{"formula": "CuBiOTe", "sg": "P4/nmm, no. 129", "case": "ε_[100] = -0.75%, uniaxial", "xc": "PET-MAD-S 1.6 (machine-learned potential)", "E_strained − E_unstrained [meV per atom]": 0.338, "uniaxial stress (tension positive) [GPa]": -0.737}
{"formula": "fluorite-type LaH2", "sg": "Fm-3m", "xc": "r2SCAN", "formation energy from the elements [eV/atom]": -0.74, "experimental value": "formation enthalpy = -201.3 kJ/mol, or -0.6954 eV/atom (cubic, 298 K)"}
{"formula": "CaZnAl6", "sg": "P4/mmm, no. 123", "xc": "HSE06", "remark": "without LO-TO splitting", "highest Γ-point phonon frequency [1/cm]": 412}
{"formula": "Rb3K3Hg3Te2Se", "sg": "Imm2, no. 44", "xc": "PBEsol+D3(BJ)", "atomic volume [Å3/atom]": 31.3}
{"formula": "Al2TeS4", "sg": "C2/m, no. 12", "xc": "r²SCAN+D3(BJ)-ATM+SOC", "atomic volume [Å3/atom]": 23.6}
{"formula": "CaYZn2", "sg": "Fm-3m, no. 225", "xc": "r²SCAN+SOC", "atomic volume [Å3/atom]": 23.1}
{"formula": "Cu2ZnSnS4", "sg": "I-42m", "case": "+0.75% uniaxial strain along [100]", "xc": "r²SCANh", "calculated band gap Eg [eV]": 1.05}
{"formula": "Mg3ZnAg2", "sg": "P4/mmm, no. 123", "xc": "PBEsol", "density of states within about 0.2 eV of the Fermi energy [states/eV per atom]": 0.301, "c11 [GPa]": 58.65, "c12 [GPa]": 81.69, "c13 [GPa]": 58.82, "c33 [GPa]": 79.07, "c44 [GPa]": 57.77}